We ran PET-MAD-S 1.6 (machine-learned potential) on SnW5 [Cmmm, #65] and found that its enthalpy of formation is 0.35 eV atom⁻¹. We ran DFT (LDA) on PNF2 [Cmc2_1, #36] and found that its enthalpy of formation is -1.99 eV atom⁻¹. When Li6NCl3 [P-3m1, #164] is calculated with PET-OMat-S (machine-learned potential), the enthalpy of formation is -1.35 eV atom⁻¹. When Y2ScIn3Se6 [C2/m] is calculated with PET-OMat-S (machine-learned potential), the enthalpy of formation is -1.28 eV atom⁻¹.